C in GaN by VASP (PBE+U) => trap energy E_T − E_V 0.8810 eV, log10 of the hole-capture rate coefficient -6.81 cm³/s, DLTS T_max 402 K, radiative electron-capture coefficient C_n 0.485 10⁻¹³ cm³/s
10 nm film of Ga17In19N36 doped with carbon by VASP (PBE+U) => trap energy E_T − E_V 0.7935 eV, log₁₀ of the SRH-limited carrier lifetime -6.72 s, log₁₀ η_int at 10 A/cm² 1.77 %